First-principles data

CdHgCl2Br2 in Pm by PET-OMAD-S+D3(BJ) (machine-learned potential) -> energy relative to the P21/m ordering with 0% unlike pairs -0.238 meV atom⁻¹